DFT results

FeGa5 in I4/mcm, Zn substituting for Ga (2-fold site), 1 in 20
functional: HSE06
electronic density of states near the Fermi level (within about 0.4 eV): 0.304 states/eV per atom
spin polarisation of the electronic states near the Fermi level: -29.85 %
largest single-site spin moment (m_max): 2.708 μB

TaFeGe (010) surface in Pnma, #62, slab thickness = 5.7 Å
functional: r2SCAN
workfunction: 4.48 eV

NaGaGeO4 in I-4, Cd substituting for Ga, 1 in 5
functional: HSE06
remark: doubtful: it includes the strain energy of another functional's geometry
substitution energy: 5.31 eV

Ti4CoZn3 (110) surface in P4/mmm, #123, slab thickness = 8.5 Å
functional: PBEsol
electronic density of states near the Fermi level (within about 0.2 eV): 0.941 states/eV per atom
spin polarisation of the electronic states near the Fermi level: 3.54 %
largest single-site spin moment (m_max): 0.855 μB